compound	system	theory	remark	minimum segregation energy over all sites, relative to an interstitial site in bulk Au (negative if bound) [eV]
fcc Au symmetric tilt Σ5 (210)/[001] GB with C solute	one solute atom per 0.76 nm²	RPBE	the same calculation in r2SCAN missed its lab check	-0.60